tetragonal Mg₂ScCu in P4mm by EV93 -> density of states within about 0.4 eV of the Fermi level 0.621 states/eV per atom